First-principles data

Q: What does PET-OMAD-S (machine-learned potential) give for ordered Sn1.5Si3.5C (space group P3m1, trigonal) (at 6 GPa)?
A: The volume is 19.4 Å^3/atom.